crystal & symmetry & theory & result \\
\hline
H-lanthanum borate & P2_1/m & MACE-MPA-0 (machine-learned potential) & enthalpy of formation -3.27 eV atom⁻¹ \\
MoNbTe4 & P-6m2 & rev-vdW-DF2 & near-Fermi-level density of states (DOS, window half-width ≈ 0.4 eV) 0.464 states/eV per atom \\